Computed values

Within one-shot HSE06 on r²SCAN+rVV10 orbitals and geometries, a free-standing (110) film of 8 cation layers cut from monoclinic (P21/c) ZrO2 (with 3 HF taken up on each face per 39 Å² cell) (remark: not checked against measurements; sensitive to the arrangement of H) is found to have an ionisation potential shift relative to the clean slab (measured from the bulk valence band maximum, averaged over the two faces) of 1.93 eV.
a free-standing Hf0.5Zr0.5O2 slab (parent phase: polar orthorhombic Pca21, orientation: (101), cation layers: 8) (polarization along the c axis, alternating Hf/Zr layers, coverage of 4 H2O per 37 Å² on each surface) was studied in one-shot HSE06 on r²SCAN+rVV10 orbitals and geometries (remark: not checked against measurements; it may have no barrier to the lower form; some molecules are loosely bound and turn easily; sensitive to the arrangement of H; only metastable), where its ionisation potential shift relative to the clean slab (measured from the bulk valence band maximum, averaged over the two faces) equals -1.13 eV.
a free-standing HfO2 slab (parent phase: polar orthorhombic Pca21, orientation: (111), cation layers: 5) (polarized along c, with OH⁻ and H⁺ bound to the positive and negative surfaces respectively, each at a coverage of 2 per 45 Å²) was studied in one-shot HSE06 on r²SCAN+rVV10 orbitals and geometries (remark: not checked against measurements; sensitive to the arrangement of H), where its ionisation potential shift relative to the clean slab (measured from the bulk valence band maximum, averaged over the two faces) equals -1.81 eV.